DFT results

Calculations on a free-standing (011) slab of polar orthorhombic (Pca21) HfO2 with 8 cation layers (polar axis c, with 2 × (OH⁻ added on the positive face and H⁺ added on the negative face) per 37 Å² cell) with one-shot HSE06 on r²SCAN+rVV10 orbitals and geometries (remark: not checked against measurements; it may have no barrier to the lower form; sensitive to the arrangement of H; only metastable; the k-mesh can miss a band edge) yield an IP of the P+ surface of 6.82 eV, a VBM depth below the vacuum level of the negative polar face of 6.12 eV, an EA (positive polar face) of 1.80 eV, an EA (negative polar face) of 1.09 eV and a calculated bandgap energy (counting any surface states) of 5.03 eV. With hybrid DFT (HSE06), we obtain for the O-site F dopant in a-Ga2O3 (at an O site originally bonded to Ga at 1.81 Å, Ga at 1.87 Å, Ga at 1.92 Å, Fermi level at the conduction band minimum, against ½F2 and ½O2) (remark: a learned potential made the glass; not checked against measurements; one site in one model) a charged-state formation energy (q = +1) of 0.51 eV. With transition-state theory on r²SCAN+rVV10, we obtain for MoCl5 adsorbed on a full inhibitor layer of 1-octanethiol (bound by OctSH → C8H17S* + ½ H2; 5.9 per nm²), less one molecule per cell, on bare Mo(110) (1.54 nm² cell, gas at 10 Pa) (remark: not checked against measurements; each molecule is taken to wait as the bound ion; it binds more strongly between the inhibitors; the adsorbed precursor is ionized, so this holds only at about one per cell; the reference layer relaxed to a lower form; with estimated vibrations) a log10 of the equilibrium fractional coverage by the intact molecule at 400 °C, ignoring reactions of -2.1. With B2GP-PLYP-D3(BJ)//ωB97X-D3(BJ), we obtain for the gas-phase dissociative electron attachment e⁻ + SiMe2(NH2)2 → SiMe2(NH2) + NH2⁻ (remark: not checked against measurements) a thermodynamic threshold energy at 0 K of 3.97 eV. Calculations on zinc-substituted zincblende GaN with a cation-site dopant fraction of 12.5% balanced by vacancies at 4.17% of the nitrogen positions (stress-free, one quasi-random Ga42Zn6N46 cell) with DFT (r2SCAN) (remark: not checked against measurements) yield a ΔE relative to wurtzite of 31.8 meV per formula unit. With DD-PBE0 on r²SCAN+rVV10 geometries, we obtain for anatase TiO2 with 2 In for Ti and 1 O vacancy in 24 formula units (lowest arrangement found, stress-free, space group Pmm2) (remark: not checked against measurements) a calculated bandgap energy of 3.61 eV. Calculations on the formation of AlI* and acac* from Al(acac)I* on the Al/Sc-terminated (111) face of Al3Sc (acac: acetylacetonate) with r²SCAN+rVV10//rev-vdW-DF2 (remark: the same calculation in rev-vdW-DF2 missed its lab check; DFT didn't follow the whole path) yield an energy barrier for the surface reaction from the adsorbed initial state of 1.22 eV. With B3LYP-D4/C-PCM with no outer waters, we obtain for the aqueous [Ga(C3H4N2)2(H2O)4]³⁺ ion (octahedral, singlet, ligand bound by 2 ring N, protonated at ring N ×2; ligand, in any protonation state: pyrazole) an internuclear distance between the most positively charged H and the O bonded to it of 0.974 Å, a zero-point vibrational energy of 653.6 kJ mol⁻¹ and a coordination number of gallium of 6. With DFT (r2SCAN), we obtain for the Σ51 (117)[1-10] symmetric tilt grain boundary in bcc W (remark: this method missed its lab check) a grain boundary formation energy of 2.703 J/m^2 and a ΔV/A of 0.32 Å. Calculations on an In atom (bonded to 6 O; 3.36 Å from the defect) at interstitial H (charge -1; as H on metal; nearest metals In at 1.9 Å, In at 2.0 Å, Ga at 3.0 Å, In at 3.1 Å and In at 3.4 Å) in amorphous ternary oxide containing indium and gallium in a mole ratio of 3 to 1 with DFT (r2SCAN) (remark: not checked against measurements; a learned potential made the glass; usually not the lowest form at this charge; includes a lasting rearrangement of the glass; without the cell's charged background, about 0.2 eV higher per unit of positive charge; with the core hole its sign may differ) yield an initial-state ΔBE(In 1s) vs. the In mean in the defect-free film of -0.68 eV and an initial-state ΔBE(In 1s) vs. the same atom without the defect of -0.10 eV. With rev-vdW-DF2, we obtain for solid Mo(C11H19N2)2(NtBu)O (C11H19N2 has SMILES CC(C)(C)c1cc(C(C)(C)C)[n-]n1) (molecular crystal, space group P-1, 2 formula units per primitive cell) (remark: this method missed its lab check on differences between like compounds; this functional's sublimation energies depend on the pseudopotentials) a ΔE_sub (static, no vibrations) of 158.7 kJ mol⁻¹, a latent heat of sublimation at 298 K, estimated by subtracting 2RT from the static energy of 153.7 kJ mol⁻¹, a cohesive energy of the crystal relative to unrelaxed molecules of 171.0 kJ mol⁻¹ and an intramolecular energy change on going from the crystal conformation to the relaxed gas-phase conformation of -12.3 kJ mol⁻¹. Calculations on gadolinium-doped ZrO2 in the polar Pca2_1 phase, Gd on 6.25% of cation sites with compensating V_O on 1.56% of O sites ((111) film at 0% biaxial strain, one quasi-random Zr30Gd2O63 cell, single domain, axis 1 the long one and 3 along the polarization as counted from fluorite) with DFT (LDA) (remark: not checked against measurements) yield a stiffness coefficient C44 of 72 GPa, a stiffness coefficient C55 of 76 GPa and a stiffness coefficient C66 of 112 GPa. With LAK with a full core hole on r²SCAN geometries, we obtain for an O atom (neighbours Ga at 1.84 Å (which has 4 O), In at 2.19 Å (6 O), In at 2.28 Å (6 O), Zn at 2.35 Å (5 O); 2.68 Å from the defect) at an O vacancy (charge +2; the missing O was bonded to 2 In and 1 Zn; nearest metals Zn at 2.2 Å, In at 2.3 Å, In at 2.7 Å, Zn at 3.2 Å and In at 3.3 Å) in amorphous In-Ga-Zn-O (In:Ga:Zn = 5:1:3) (1 eV broadening, energy scale calibrated to ZnO's measured peak) (remark: such values missed their lab check; a learned potential made the glass) an O K-edge absorption onset at a cross section of 0.25 Mb of 531.95 eV, an O K-edge absorption centroid position in the 528–548 eV window of 537.99 eV, a X-ray absorption peak energy E_p (O K edge, 1st of 2 peaks) of 534.3 eV and a photon energy of O K-edge absorption peak 2 of 2 of 539.1 eV. With RPBE//r²SCAN+rVV10, we obtain for the reaction AlI* + F* + HI(g) → AlI2* + HF(g) at a top Al atom (originally bonded to 2 O and 2 F) on a-Al2O3 surface, F surface density 7.2 nm⁻² (1.11 nm² cell) (remark: not checked against measurements; a state may be metastable; one patch of a glass that a learned potential made; the surface is metastable, as it has a lower form) an energy change on ligand uptake of 0.47 eV. Calculations on an O atom (neighbours Ga at 1.79 Å (which has 3 O), Zn at 1.92 Å (4 O), In at 2.15 Å (5 O); 2.66 Å from the defect) at an O vacancy (charge +1; the missing O was bonded to 1 In and 2 Ga; nearest metals Ga at 1.9 Å, In at 2.2 Å, Ga at 2.6 Å, Zn at 3.2 Å and Zn at 3.3 Å) in low-density amorphous structure of InGaZnO4 at 4.75 grams per cubic centimetre with DFT (r2SCAN) (remark: not checked against measurements; a learned potential made the glass; this form is never the stable one in HSE06) yield a one-third of the trace of the ¹⁷O hyperfine tensor of -55.4 MHz, a ¹⁷O hyperfine principal value (smallest in magnitude) of -43.7 MHz, a ¹⁷O HFC tensor principal value of intermediate magnitude of -44.0 MHz and a largest-magnitude principal value of the ¹⁷O hyperfine tensor of -78.6 MHz. With PBEsol ΔSCF on r²SCAN+rVV10 geometries, we obtain for an N atom (in a molecule with no bond to the surface; bonded to 2 C and Si; one of 2 alike) of intact adsorbed SiH2(NEt2)2 on amorphous SiO2 with a surface Si-CH3 density of 4.1 nm⁻² (coverage 0.69 per nm²) (remark: not checked against measurements; one small patch, and a learned potential made the glass) a core-level N 1s binding-energy shift (relative to N bonded to 2 C and Si in gaseous SiH2(NEt2)2) of -0.97 eV. With r²SCAN+rVV10, we obtain for SiMe3(NMe2) adsorbed on bare wurtzite ZnO(10-10) (coverage 0.75 per nm², intact) a d_min(N_ads-Zn_surf) of 2.13 Å, a largest change in Si–N bond distance upon adsorption of 0.081 Å, a largest change in C–N bond distance upon adsorption of 0.041 Å and a largest change in Si–C bond distance upon adsorption of -0.016 Å. With transition-state theory on optB88-vdW//r²SCAN+rVV10 (no better than guessing on published processes), we obtain for the initial uptake of bis(ethylbenzene)molybdenum after the inhibitor aniline (100 Pa; a full layer wherever it stays) on bare TiN(100) versus amorphous SiO2 with 4.1 OH per nm² (precursor at 10 Pa) (remark: r2SCAN+rVV10 missed its lab check on sticking probabilities; first steps on ideal surfaces, not a film's selectivity; one patch of a glass that a learned potential made; the limits are for a further step that takes 1 s or no time; the slab has a lower form; this approach missed its lab check on selectivity; uptake on SiO2 is rough; uptake on TiN(100) may be too low) a lower limit of log10(uptake rate on TiN(100) / uptake rate on SiO2) at 150 °C of -46.7, a lower limit of log10(uptake rate on TiN(100) / uptake rate on SiO2) at 250 °C of -36.8, a lower limit of log10(uptake rate on TiN(100) / uptake rate on SiO2) at 350 °C of -30.9, a log10 of the TiN(100)/SiO2 uptake rate ratio, upper limit, at 150 °C of -43.5, a log10 of the TiN(100)/SiO2 uptake rate ratio, upper limit, at 250 °C of -32.5 and a log10 of the TiN(100)/SiO2 uptake rate ratio, upper limit, at 350 °C of -25.1. With ωB97M-V/SMD//B3LYP-D4, we obtain for the Ge-Ge bond-breaking step in germanium etching by aqueous F⁻ (cluster model GeH(GeH3)(OH)-GeH3) (3 further explicit waters, etchant at 1 mol/L, direct path with no adduct) (remark: this method missed its lab check; ωB97M-V's barriers for Ge and SiGe are far above those from measured etch rates) a gas-phase electronic contribution to the activation free energy at 25 °C of 0.8 kJ mol⁻¹, an implicit solvation term in ΔG‡ (25 °C) of 83.7 kJ mol⁻¹, a zero-point correction to the Gibbs free energy barrier at 25 °C of -9.8 kJ mol⁻¹, a ΔH_therm contribution to ΔG‡(25 °C) of 0.4 kJ mol⁻¹ and an entropy term (-TΔS) of the free energy barrier at 25 °C of 51.2 kJ mol⁻¹. With PBE0-D3(BJ), we obtain for the gas-phase reaction Bi(NMe2)2 → Bi(NMe2) + NMe2 (remark: not checked against measurements; a ground state's spin is unsure) a reaction enthalpy for bond cleavage at 298 K of 126.6 kJ mol⁻¹ and an entropy of reaction, ΔS_rxn (T = 298 K, P = 1 bar) of 184 J/(mol K). With ωB97X-D3(BJ), we obtain for the gas-phase silylation Ir(MeCp)(chd) + SiH4 → Ir(SiH3)(chd) + MeCpH (MeCpH: 1-methylcyclopentadiene, chd: 1,3-cyclohexadiene) an entropy of activation at 298 K with respect to the free reactants (singlet channel, 1 bar standard state) of -153.7 J/(mol K) and a ΔZPE‡ (singlet, relative to separated reactants) of 1.9 kJ mol⁻¹. Calculations on wurtzite GaN co-doped with Ca (16.7% of cation sites) and Ge (16.7% of cation sites) (stress-free, one quasi-random Ga32Ca8Ge8N48 cell, single domain) with r²SCAN+rVV10 (remark: this method missed its lab check) yield a piezoelectric charge constant d33 of 4.7 pm/V, a piezoelectric charge constant d31 of -2.3 pm/V, a piezoelectric charge constant d15 of -4.5 pm/V and a d33,f of a substrate-clamped film along the c axis of 3.05 pm/V. Calculations on the reaction P=O + NH3 → P(NH2)-OH of one molecule with one P=O bond in phosphosilicate glass (PSG) with P:Si = 1:8 (Si32P4O74 model) (at one 1.46 Å bond picked as typical, with the attacked P bonded to O at 1.46, O at 1.55, O at 1.57 and O at 1.57 Å, and the double bond's O to 1 P) with PBE0-D3(BJ) on r²SCAN+rVV10 geometries (remark: not checked against measurements; the glass is a bond-switching model; other bonds change too) yield an energy of the pre-reaction complex relative to the gas-phase molecule and the bare glass of -0.59 eV. Calculations on interstitial Ru in a-Si:H with 10 at.% H (charge 0, mean over cells' lowest sites) with DFT (r2SCAN) (remark: this method missed its lab check; a learned potential made the glass) yield a NN distance around Ru of 2.09 Å. Calculations on gaseous ZrF4(PMe3) (name: tetrafluoro(trimethylphosphine)zirconium) with ωB97M-V//ωB97X-D3(BJ) yield a P 3p character of the orbital vacated on vertical ionization of 53 %, a C 2p character of the orbital vacated on vertical ionization of 11 %, a H 1s character of the orbital vacated on vertical ionization of 10 %, a F 2p character of the orbital vacated on vertical ionization of 9 %, a P 3s character of the orbital vacated on vertical ionization of 7 % and a Zr 4d character of the orbital vacated on vertical ionization of 4 %. With CCSD(T)//ωB97X-D3(BJ), we obtain for the reaction of CuI with SiH4 to form Cu(SiH3) and HI in the gas phase (remark: not checked against measurements) an enthalpy of reaction at 298 K of 107.3 kJ mol⁻¹. Calculations on the surface reaction AlCl(ads) → Al(ads) + Cl(ads) on Rh(211) with harmonic transition-state theory on RPBE//rev-vdW-DF2 yield a decadic logarithm of the forward rate coefficient in s⁻¹ at 200 °C of 5.6, a decadic logarithm of the forward rate coefficient in s⁻¹ at 300 °C of 6.8, a decadic logarithm of the forward rate coefficient in s⁻¹ at 400 °C of 7.6, a log10(k_rev/s⁻¹) at 300 °C, per site at unit coverages of 8.7 and a log10 of the reactive sticking coefficient at 300 °C of 0.0. Calculations on wz-AlN with a cation-site Lu concentration of 8.33% ((0001) film at -1% biaxial strain, one quasi-random Al44Lu4N48 cell, uniform polarization reversal through the layered hexagonal structure) with DFT (LDA) (remark: not checked against measurements) yield a polarization reversal barrier of 450.8 meV per formula unit, an energy offset of the reversed-polarization state from the starting state, without dopant migration of 0.2 meV per formula unit and a switched charge density along c divided by two (P_s) of 134.5 μC cm⁻². Calculations on a Ga atom (bonded to 5 O; 3.97 Å from the defect) at an O vacancy (charge 0; the missing O was bonded to 1 In and 2 Ga; nearest metals Ga at 1.7 Å, Ga at 1.7 Å, In at 2.5 Å, In at 2.9 Å and Ga at 3.2 Å) in amorphous ternary oxide containing indium and gallium in a mole ratio of 1 to 1 with DFT (r2SCAN) (remark: such values missed their lab check; a learned potential made the glass) yield a C_Q (e²qQ/h) of ⁷¹Ga of -22.4 MHz and a quadrupolar asymmetry of 0.54. Calculations on the gas-phase ion-pair formation e⁻ + AlH2(CF3) → AlH(CF3)⁺ (rearranged) + H⁻ + e⁻ with r²SCAN-D4//ωB97X-D3(BJ) (remark: not checked against measurements) yield a thermodynamic threshold energy at 0 K of 9.04 eV. With r²SCAN on r²SCAN+rVV10 geometries, we obtain for a Sn atom (bonded to 4 C) of gaseous tetraethyltin (SnEt4) (isolated molecule) an initial-state Bader charge of Sn (no core hole) of 1.48 e and a net Bader charge of the core-ionized tin atom, core-hole charge included of 1.54 e. Calculations on single Pb adatom on a free-standing h-BN monolayer containing a single N vacancy (where it lands from above, in a periodic sheet of 71 atoms) with r²SCAN+rVV10 yield an ε_HOMO relative to E_vac on the atom's side of -4.45 eV and an E_LUMO vs. vacuum level on the side with the atom of -3.30 eV.